First-principles data

B-Y co-doped wurtzite AlN with 16.7% B and 16.7% Y on the cation sites, cell and ions relaxed to zero stress, one Al$_{32}$B$_8$Y$_8$N$_{48}$ SQS cell, single ferroelectric domain | GGA-PBEsol (remark: not checked against measurements) | piezoelectric stress coefficient e$_{33}$ 1.98 C m⁻² | piezoelectric stress coefficient e$_{31}$ -0.49 C m⁻² | piezoelectric stress coefficient e$_{15}$ -0.37 C m⁻² | effective piezoelectric stress coefficient e$_{31}$,f of a clamped film -1.30 C m⁻²
low quartz (SiO$_2$), pair made of the hydrogen interstitial and a silicon vacancy defect (H$_{\mathrm{i}}$–Vac$_{\mathrm{Si}}$), charge 0, spin 1/2, about C1 symmetry, nucleus: O with 1 O at 1.33 Å, part of the defect and with the most spin | DD-PBE0 on HSE06 geometries | isotropic hyperfine interaction with the oxygen-17 nucleus -62.4 MHz | axial component of the ¹⁷O hyperfine tensor, (A∥ − A$_{iso}$)/2 -128 MHz | ¹⁷O quadrupolar coupling constant C$_Q$ 20.9 MHz | spin-up minus spin-down electron count in the atom's Voronoi cell 0.765 electrons
non-polar orthorhombic (Pbcn) HfO2 with Si on 6.25% of the cation sites, with the dopants filling adjacent cation planes in turn, normal to the polar phase's b axis, stress-free, Hf30Si2O64 cell | r²SCAN+rVV10 (remark: not checked against measurements) | shortest edge length of the pseudo-cubic unit cell 4.865 Å | length of the middle pseudocubic axis 5.145 Å | longest edge of the pseudocubic cell 5.651 Å
CHCHCHCHCCHCHCH adsorbate on the aluminum-terminated (001) face of θ-CuAl$_2$ | rev-vdW-DF2 | shortest interfacial C–Al bond, adsorbate C to surface Al 2.01 Å | length of the longest C-C bond within the adsorbed species 1.48 Å
amorphous InGaZnO$_4$ quenched at 3 K/ps, In atom (neighbours O at 2.09, 2.14, 2.19, 2.22, 2.36 and 2.52 Å; nearest metal Ga at 3.25 Å), defect-free quenched configuration #4 | r²SCAN ΔSCF (remark: not checked against measurements; a learned potential made the glass) | In 3d core-level shift (CLS) from the mean In binding energy in the pristine film 0.14 eV
a-In–Ga–Zn–O with cation ratio In:Ga:Zn = 3:1:1, O atom (bonded to 3 In and 1 Ga at 1.87 to 2.35 Å), defect-free quenched configuration #4 | LAK on r²SCAN geometries (remark: such values missed their lab check; a learned potential made the glass) | ¹⁷O quadrupolar coupling constant C_Q -2.79 MHz
V_O near the a-HfO$_2$/a-SiO$_2$ interface, 0.8 Å into the amorphous SiO2 from interface 1, total charge +2, reaction: H in the O vacancy + H on a nearby anion → the vacancy + H2 | r²SCAN + transition-state theory with a kT/h prefactor (remark: one path at one site in one model; an end point may not be fully relaxed; may include a change elsewhere in the stack; more than one step, with one saddle converged; the products have a lower arrangement; not checked against measurements) | log10 of the reverse-reaction rate per second with zero-point vibrational energy correction, 125 °C -1.6 | log10 of the reverse-reaction rate per second with zero-point vibrational energy correction, 400 °C 4.6
Pca2_1 HfO$_2$ (100) slab in vacuum (6 cation layers), polar axis: c, adsorbed HCl: 2 per face, cell area: 25 Å² | one-shot HSE06 on r²SCAN+rVV10 orbitals and geometries (remark: not checked against measurements; sensitive to the arrangement of H) | ionization energy shift with respect to the bare film (referenced to the bulk band edge, average of both faces) 0.76 eV
B$_2$H$_6$ on an otherwise clean Rh(111) surface, coverage 1.01 per nm², reacted: split into B2H5 (on Rh) and H (on Rh), 2 B-H bonds opened | r²SCAN+rVV10 (remark: this method missed its lab check) | reactive adsorption energy from the gas (negative if exothermic) -3.23 eV
Ru(0001), with a quarter layer of O in hcp hollows (2×2), surface Ru atom (bonded to 9 Ru, and to Cl of the adsorbate; 1.2 Å below the adsorbate-free surface's top heavy atom) beside intact adsorbed HCl, coverage 0.99 per nm² | r²SCAN+rVV10 (remark: at best metastable, as a reacted form is lower) | shortest Ru–Ru bond length 2.58 Å | d$_{max}$(Ru–Ru) 2.72 Å | bond length between surface Ru and adsorbate Cl 2.56 Å
gas-phase dissociation GeF4(OMe2) → GeF3(OMe2) + F | ωB97M-V//ωB97X-D3(BJ) (remark: not checked against measurements) | energy required to break the bond at T = 0 K 5.19 eV
clean (110) surface of tungsten, tetrakis(dimethylamido)hafnium adsorbed on a full inhibitor layer of chlorotrimethylsilane (bound by SiMe3Cl → SiC3H9* + Cl*; 2.0 per nm²), supercell area of 1.48 nm² | transition-state theory on r²SCAN+rVV10 (remark: not checked against measurements; the inhibitors move aside, over an unknown barrier; with estimated vibrations) | E$_a$(molecular desorption, 250 °C) in the Arrhenius rate law 0.84 eV | log10 of the prefactor of molecular desorption in s⁻¹ at 250 °C 19.1 | log10 of the rate coefficient for molecular desorption in s⁻¹ at 150 °C 9.1 | log10 of the rate coefficient for molecular desorption in s⁻¹ at 250 °C 11.0 | log10 of the rate coefficient for molecular desorption in s⁻¹ at 350 °C 12.3